Computed values

DD-r2SCAN predicts that the H-F pair (H_i–F_i) in m-HfO2 (total magnetic moment 0 μB for q = 0 and 1 μB for q = -1) (remark: one charge is never the lowest (negative U); the host also self-traps holes; such values missed their lab check) has a vertical emission energy for radiative hole capture at charge state -1 of 5.02 eV. DD-r2SCAN gives an Ag-for-Ga substitution in alpha-GaN (total magnetic moment 3 μB for q = +1 and 2 μB for q = 0) (remark: such values missed their lab check) a vertical emission energy for radiative electron capture at charge state +1 of 2.38 eV, a vertical absorption energy for exciting an electron from the defect at charge 0 to the conduction band of 3.13 eV, a vertical emission energy for radiative hole capture at charge state 0 of 0.56 eV and an E_abs for hole photoemission to the valence band from q = +1 (vertical) of 1.31 eV. HISS predicts that the vacancy-vacancy pair (Va_Si–Va_Si) in 4H-SiC (on hexagonal and quasi-cubic Si lattice sites, respectively, total spin moment 6 μB in the -2 charge state and 5 μB in the -3 charge state, a metastable rather than ground state in the -2 and -3 charge states) (remark: the same atoms are lower as another defect; the pair isn't bound at some charges; such values missed their lab check) has a vertical emission energy for radiative electron capture at charge state -2 of 0.26 eV, a vertical absorption energy for exciting an electron from the defect at charge -3 to the conduction band of 1.07 eV, a vertical emission energy for radiative hole capture at charge state -3 of 2.61 eV and an E_abs for hole photoemission to the valence band from q = -2 (vertical) of 3.42 eV. DD-r2SCAN predicts that substitutional N in Si-I (total magnetic moment 0 μB for q = +1 and 1 μB for q = 0) (remark: such values missed their lab check) has a vertical emission energy for radiative electron capture at charge state +1 of 0.47 eV and an E_abs for hole photoemission to the valence band from q = +1 (vertical) of 0.68 eV. HISS gives the Si self-interstitial in beta-Si3N4 (total magnetic moment 0 μB for q = 0 and 1 μB for q = -1) (remark: the spin is unsure; a lower electronic state was found; such values missed their lab check) a vertical emission energy for radiative electron capture at charge state 0 of 0.39 eV, a vertical absorption energy for exciting an electron from the defect at charge -1 to the conduction band of 3.34 eV, a vertical emission energy for radiative hole capture at charge state -1 of 3.28 eV and an E_abs for hole photoemission to the valence band from q = 0 (vertical) of 6.24 eV. HISS gives an Al-for-Si substitution in quartz (SiO2) (P3_221, no. 154) (total magnetic moment 1 μB for q = 0 and 0 μB for q = -1) (remark: such values missed their lab check) a vertical emission energy for radiative electron capture at charge state 0 of 5.29 eV, a vertical absorption energy for exciting an electron from the defect at charge -1 to the conduction band of 8.28 eV, a vertical emission energy for radiative hole capture at charge state -1 of 0.69 eV and an E_abs for hole photoemission to the valence band from q = 0 (vertical) of 3.68 eV.